Calculated properties

[r2SCAN+rVV10] amorphous Si61Y39 oxynitride with 57% N (remark: a learned potential made the glass; this method failed its lab check; its conductivities tend to be low): Allen–Feldman thermal conductivity κAF at T = 100 K = 0.395 W/m-K, Allen–Feldman thermal conductivity κAF at T = 150 K = 0.563 W/m-K, Allen–Feldman thermal conductivity κAF at T = 200 K = 0.685 W/m-K, Allen–Feldman thermal conductivity κAF at T = 250 K = 0.775 W/m-K, Allen–Feldman thermal conductivity κAF at T = 400 K = 0.932 W/m-K, Allen–Feldman thermal conductivity κAF at T = 500 K = 0.986 W/m-K
[r2SCAN+rVV10] a-La-Hf-O (cation ratio La:Hf = 83:17) (remark: a learned potential made the glass; this method failed its lab check; its conductivities tend to be low): Allen–Feldman thermal conductivity κAF at T = 600 K = 0.839 W/m-K
[r2SCAN+rVV10] amorphous N50Si40H10 at 2.869 g/cm³ (remark: a learned potential made the glass; this method failed its lab check; its conductivities tend to be low): Allen–Feldman thermal conductivity κAF at T = 600 K = 1.72 W/m-K
[r2SCAN+rVV10] amorphous Ta74Si26 oxide (remark: a learned potential made the glass; this method failed its lab check; its conductivities tend to be low): Allen–Feldman thermal conductivity κAF at T = 600 K = 0.705 W/m-K
[r2SCAN+rVV10] amorphous hafnium aluminum zirconium oxide (Hf0.62Al0.27Zr0.11O1.865) (remark: a learned potential made the glass; this method failed its lab check; its conductivities tend to be low): Allen–Feldman thermal conductivity κAF at T = 100 K = 0.393 W/m-K, Allen–Feldman thermal conductivity κAF at T = 150 K = 0.564 W/m-K, Allen–Feldman thermal conductivity κAF at T = 200 K = 0.699 W/m-K, Allen–Feldman thermal conductivity κAF at T = 250 K = 0.800 W/m-K, Allen–Feldman thermal conductivity κAF at T = 400 K = 0.969 W/m-K, Allen–Feldman thermal conductivity κAF at T = 500 K = 1.02 W/m-K
[r2SCAN+rVV10] amorphous titanium bismuth oxide (Ti0.55Bi0.45O1.775) (remark: a learned potential made the glass; this method failed its lab check; its conductivities tend to be low): Allen–Feldman thermal conductivity κAF at T = 100 K = 0.345 W/m-K, Allen–Feldman thermal conductivity κAF at T = 150 K = 0.496 W/m-K, Allen–Feldman thermal conductivity κAF at T = 200 K = 0.608 W/m-K, Allen–Feldman thermal conductivity κAF at T = 250 K = 0.689 W/m-K, Allen–Feldman thermal conductivity κAF at T = 400 K = 0.820 W/m-K, Allen–Feldman thermal conductivity κAF at T = 500 K = 0.860 W/m-K
[r2SCAN+rVV10] amorphous zirconium bismuth titanium oxide (Zr0.5Bi0.37Ti0.13O1.815) (remark: a learned potential made the glass; this method failed its lab check; its conductivities tend to be low): Allen–Feldman thermal conductivity κAF at T = 600 K = 0.855 W/m-K
[r2SCAN+rVV10] a-Se-As-Ge (30 at.% As and 29 at.% Ge, balance Se) (remark: a learned potential made the glass; this method failed its lab check; its conductivities tend to be low): Allen–Feldman thermal conductivity κAF at T = 100 K = 0.152 W/m-K, Allen–Feldman thermal conductivity κAF at T = 150 K = 0.163 W/m-K, Allen–Feldman thermal conductivity κAF at T = 200 K = 0.168 W/m-K, Allen–Feldman thermal conductivity κAF at T = 250 K = 0.170 W/m-K, Allen–Feldman thermal conductivity κAF at T = 400 K = 0.173 W/m-K, Allen–Feldman thermal conductivity κAF at T = 500 K = 0.173 W/m-K